{"formula": "Sc3As2S", "sg": "Immm, orthorhombic", "case": "-3% biaxial strain in the (100) plane, other dimensions held", "xc": "DFT (r2SCAN)", "mean distance to the nearest neighbour [Å]": 2.616, "shortest distance from Sc to its first shell of neighbours [Å]": 2.616, "longest distance from Sc to its first shell of neighbours [Å]": 2.663}
{"formula": "GeSnS3Te", "sg": "P3m1, trigonal", "case": "-1.5% biaxial strain in the (0001) plane, other dimensions held", "xc": "r2SCAN+D3(BJ)", "mean distance to the nearest neighbour [Å]": 2.558, "shortest distance from Sn to its first shell of neighbours [Å]": 2.539, "longest distance from Sn to its first shell of neighbours [Å]": 2.539}
{"formula": "In4SSe", "sg": "C2/m, monoclinic", "case": "+2% biaxial strain in the (001) plane, other dimensions held", "xc": "DFT (r2SCAN)", "mean distance to the nearest neighbour [Å]": 2.887, "shortest distance from Se to its first shell of neighbours [Å]": 2.949, "longest distance from Se to its first shell of neighbours [Å]": 2.974}
{"formula": "BeMg3Se4", "sg": "I-42m", "case": "on the lattice of BeMg3S4", "xc": "DFT (r2SCAN)", "mean distance to the nearest neighbour [Å]": 2.263, "mean distance from the Se site to its first shell of neighbours [Å]": 2.154}
{"formula": "Ti2HfNbC4", "sg": "P4mm, tetragonal", "case": "on the lattice of Ti2TaNbC4", "xc": "DFT (r2SCAN)", "mean distance to the nearest neighbour [Å]": 2.143, "mean distance from the Hf site to its 6 nearest neighbours [Å]": 2.228}
{"formula": "Zn6S3Se2Te", "sg": "P3m1, trigonal", "case": "+1.5% biaxial strain in the (0001) plane, other dimensions held", "xc": "hybrid DFT (HSE06)", "mean distance to the nearest neighbour [Å]": 2.423, "shortest distance from Zn to its first shell of neighbours [Å]": 2.367, "longest distance from Zn to its first shell of neighbours [Å]": 2.676}
{"formula": "In3GaP2As2", "sg": "Amm2, orthorhombic", "case": "+3.38% shear strain between [100] and [010]", "xc": "hybrid DFT (HSE06)", "mean distance to the nearest neighbour [Å]": 2.503, "shortest distance from P to its first shell of neighbours [Å]": 2.467, "longest distance from P to its first shell of neighbours [Å]": 2.588}
{"formula": "NbPt", "sg": "P2/m", "case": "on the lattice of NbCu", "xc": "DFT (r2SCAN)", "mean distance to the nearest neighbour [Å]": 2.720, "mean distance from the Pt site to its 12 nearest neighbours [Å]": 2.755}
{"formula": "HfNbMo2", "sg": "Pm, monoclinic", "case": "on the lattice of TiNbMo2", "xc": "DFT (r2SCAN)", "mean distance to the nearest neighbour [Å]": 2.691, "mean distance from the Hf site to its 14 nearest neighbours [Å]": 2.955}
{"formula": "chalcopyrite magnesium silicon arsenide", "case": "+3% biaxial strain in the (001) plane, other dimensions held", "xc": "hybrid DFT (HSE06)", "mean distance to the nearest neighbour [Å]": 2.470, "shortest distance from Mg to its first shell of neighbours [Å]": 2.692, "longest distance from Mg to its first shell of neighbours [Å]": 2.692}
{"formula": "B20 PtAl", "sg": "P213, cubic", "case": "+2.25% shear strain between [110] and [001]", "xc": "DFT (r2SCAN)", "mean distance to the nearest neighbour [Å]": 2.595, "shortest distance from Al to its first shell of neighbours [Å]": 2.589, "longest distance from Al to its first shell of neighbours [Å]": 2.650}
{"formula": "Cu2SnGaP4", "sg": "I-4, tetragonal", "case": "on the lattice of Cu2SnSiP4", "xc": "DFT (r2SCAN)", "mean distance to the nearest neighbour [Å]": 2.281, "mean distance from the Ga site to its 4 nearest neighbours [Å]": 2.338}
{"formula": "InGeSbSe4", "sg": "R3m, rhombohedral", "case": "+6.75% shear strain between [11-20] and [0001]", "xc": "r2SCAN+rVV10", "mean distance to the nearest neighbour [Å]": 2.680, "shortest distance from In to its first shell of neighbours [Å]": 2.662, "longest distance from In to its first shell of neighbours [Å]": 2.974}
{"formula": "TiO2(B)", "sg": "C2/m", "case": "+1.5% uniaxial strain along [001], other dimensions held", "xc": "DFT (r2SCAN)", "mean distance to the nearest neighbour [Å]": 1.855, "shortest distance from O to its first shell of neighbours [Å]": 1.770, "longest distance from O to its first shell of neighbours [Å]": 2.168}
{"formula": "RhIn2", "sg": "Fm-3m, cubic", "case": "on the lattice of AuIn2", "xc": "DFT (r2SCAN)", "mean distance to the nearest neighbour [Å]": 2.843, "mean distance from the Rh site to its 8 nearest neighbours [Å]": 2.843}
{"formula": "InGaAs2", "sg": "Cm, monoclinic", "case": "on the lattice of InGaSb2", "xc": "DFT (r2SCAN)", "mean distance to the nearest neighbour [Å]": 2.694, "mean distance from the As site to its 4 nearest neighbours [Å]": 2.750}
{"formula": "ZnGaNO", "sg": "Pmc21, orthorhombic", "case": "on the lattice of ZnAlNO", "xc": "DFT (r2SCAN)", "mean distance to the nearest neighbour [Å]": 1.889, "mean distance from the Ga site to its 4 nearest neighbours [Å]": 1.879}
{"formula": "AuPdSn", "sg": "F-43m", "case": "on the lattice of AuInSn", "xc": "DFT (r2SCAN)", "mean distance to the nearest neighbour [Å]": 2.876, "mean distance from the Pd site to its 4 nearest neighbours [Å]": 2.876}
{"formula": "NaAgYInI6", "sg": "R3, rhombohedral", "case": "+2% biaxial strain in the (0001) plane, other dimensions held", "xc": "hybrid DFT (HSE06)", "mean distance to the nearest neighbour [Å]": 3.124, "shortest distance from I to its first shell of neighbours [Å]": 3.052, "longest distance from I to its first shell of neighbours [Å]": 3.596}
{"formula": "Zr2SnS2Se4", "sg": "P3m1, trigonal", "case": "+2.4% uniaxial strain along [11-20], other dimensions held", "xc": "r2SCAN+D3(BJ)", "mean distance to the nearest neighbour [Å]": 2.636, "shortest distance from S to its first shell of neighbours [Å]": 2.565, "longest distance from S to its first shell of neighbours [Å]": 2.629}
{"formula": "Mg5ZnO6", "sg": "P4/mmm, tetragonal", "case": "+3% biaxial strain in the (001) plane, other dimensions held", "xc": "DFT (r2SCAN)", "mean distance to the nearest neighbour [Å]": 2.099, "shortest distance from Zn to its first shell of neighbours [Å]": 2.128, "longest distance from Zn to its first shell of neighbours [Å]": 2.169}
{"formula": "FeAu5", "sg": "Cmmm, orthorhombic", "case": "on the lattice of PdAu5", "xc": "DFT (r2SCAN)", "mean distance to the nearest neighbour [Å]": 2.830, "mean distance from the Fe site to its 12 nearest neighbours [Å]": 2.863}
{"formula": "Sn7S2Se2Te3", "sg": "R-3m, rhombohedral", "case": "on the lattice of Pb7S2Se2Te3", "xc": "DFT (r2SCAN)", "mean distance to the nearest neighbour [Å]": 3.100, "mean distance from the Sn site to its 6 nearest neighbours [Å]": 3.137}
{"formula": "CsIn5Bi2", "sg": "P3m1, trigonal", "case": "on the lattice of CsNa5Bi2", "xc": "DFT (r2SCAN)", "mean distance to the nearest neighbour [Å]": 3.243, "mean distance from the In site to its first shell of neighbours [Å]": 3.395}